First-principles data

Compound; System; Functional; Remark; BE(O 1s) − BE(O 1s of O bonded to C and Al in AlMe2(OiPr) gas) [eV]
clean (101) face of TiO2 in the anatase structure; O atom (bonded to C and Al, and to Ti of the surface) of intact adsorbed AlMe2(OiPr), 0.86 nm⁻² coverage; PBEsol ΔSCF on r2SCAN+rVV10 geometries; not checked against measurements; -0.06